Task: estimate the HSE06 result for the (001) facet of K<sub>2</sub>TeBr<sub>4</sub>I<sub>2</sub> in C2/m, monoclinic (film 6.4 angstroms in thickness).
Answer: calculated band gap 2.7 eV

Q: What does PBEsol give for the (11-20) facet of LaNiO<sub>6</sub>I in P312, trigonal (film 10.4 angstroms in thickness)?
A: The ionization potential is 5.7 eV.

Q: What does PBEsol give for the (101) facet of CaLa<sub>2</sub>Cu<sub>2</sub>O<sub>6</sub> in I4/mmm, tetragonal (film 11.1 angstroms in thickness)?
A: The work function is 4.3 eV.

Task: estimate the PBEsol result for a (100) thin film of Ta<sub>4</sub>Rh<sub>5</sub> (parent-cubic {110} orientation, thickness of about 8 Å, with replacement of the outermost rhodium by ruthenium).
Answer: mean distance to the nearest neighbour 2.553 Å, height between the outermost atoms 7.150 Å and distance from a replaced site to the nearest atom of the rest of the film 2.490 Å

Task: estimate the HSE06 result for a neutral vacancy on the Zr sublattice (site 1 of 4) in Zr<sub>4</sub>NbCN<sub>4</sub> in Cm, monoclinic (periodic cell with 30 atoms).
Answer: density of states within about 0.4 eV of the Fermi level 0.214 states/eV per atom

Task: estimate the optB86b-vdW result for a sheet of Sb2SSeTe (remark: doubtful).
Answer: ionization potential 5.7 eV

Q: What does HSE06 give for Ta substituting for Hf in Hf<sub>2</sub>V<sub>3</sub>Fe in R-3m, rhombohedral (substituted fraction x = 1/8)?
A: The density of states within about 0.4 eV of the Fermi level is 0.604 states/eV per atom.

Task: estimate the PBEsol result for the (010) facet of ZrInSb<sub>2</sub> in Amm2, orthorhombic (film 5.9 angstroms in thickness).
Answer: calculated band gap 0.0 eV

Task: estimate the vdW-DF2 result for the (110) facet of Sc<sub>3</sub>Zr in P4/mmm, tetragonal (film 9.0 angstroms in thickness) (remark: doubtful: it includes the strain energy of another functional's geometry).
Answer: surface energy 1.1 J/m²

Task: estimate the PET-OMat-S (machine-learned potential) result for neutral antisite Au on the Y sublattice in YAuBi<sub>2</sub> in P4/mmm, tetragonal (32-atom host supercell, chemical potentials taken from the elemental phases).
Answer: defect formation energy 2.2 eV

Task: estimate the r2SCAN result for As substituting for Se in stannite Cu<sub>2</sub>CdGeSe<sub>4</sub> (substituted fraction x = 1/16).
Answer: lattice constant a 5.755 Å, lattice constant c 11.14 Å, mean distance from the doped site to its 4 nearest neighbours 2.419 Å and change in volume per atom -0.135 %

Q: What does AM05 give for a neutral vacancy on the Ti sublattice in TiSnS<sub>4</sub> in P222<sub>1</sub>, orthorhombic (24-atom host supercell, chemical potentials taken from the elemental phases) (remark: doubtful: it includes the strain energy of another functional's geometry)?
A: The defect formation energy is 5.2 eV.

Q: What does r2SCAN give for neutral antisite Mg on the Ge sublattice in SrMgZn<sub>2</sub>Ge<sub>2</sub> in P-3m1, trigonal (periodic cell with 24 atoms)?
A: The density of states within about 0.4 eV of the Fermi level is 0.230 states/eV per atom.

Q: What does r2SCAN give for a neutral Al vacancy (site 3 of 4) in WMoPtAl9 in P312 (36-atom cell)?
A: The density of states within about 0.4 eV of the Fermi level is 0.435 states/eV per atom.

Q: What does HSE06 give for Se substituting for Te (next to 1 Cd and 3 Zn) in Cd<sub>2</sub>Zn<sub>2</sub>S<sub>3</sub>Te in P3m1, trigonal (substituted fraction x = 1/6)?
A: The calculated gap between filled and empty levels is 0.367 eV.

Task: estimate the EAM (force field) result for Fe2Ni3Cu in P4/mmm.
Answer: bulk modulus 139 GPa